formula; case; functional; Wiberg bond index of the Si–N bond to the leaving group; IAO charge on the central Si atom [e]; net atomic charge of the leaving N from IAO population analysis [e]
first reaction intermediate formed when the HF₂⁻ ion cleaves the Si-N bond of SiF₃-NHSi(CH₃)₃ (a model cluster for SiCN) in aqueous solution; "3 further explicit waters, etchant at 1 mol/L, associative path; at this point: adduct"; ωB97M-V/SMD//B3LYP-D4; 0.76; 1.99; -1.17
second transition state in the aqueous cleavage of the Si-N bond of SiF2-NH in the ring SiF2NH(SiH2NH) (a cluster model of silicon nitride) by H3PO4; "3 further explicit waters, etchant at 1 mol/L, associative path; at this point: 2 H transfers"; ωB97M-V/SMD//B3LYP-D4; 0.63; 1.91; -1.10
intermediate 2 of the Si(OH)₃-N(CH₃)SiH₃ + OH⁻ reaction in water (Si–N scission, cluster model of SiCN); "3 further explicit waters, etchant at 1 mol/L, associative path; at this point: adduct"; ωB97M-V/SMD//B3LYP-D4; 0.34; 1.85; -0.80
second transition state in the aqueous cleavage of the Si-N bond of Si(OSiH3)3-NHSiH3 (a cluster model of silicon oxynitride) by HF with H3PO4; "3 further explicit waters, etchant at 1 mol/L, its parts already together, associative path; at this point: Si-N breaks"; ωB97M-V/SMD//B3LYP-D4; 0.18; 1.95; -0.98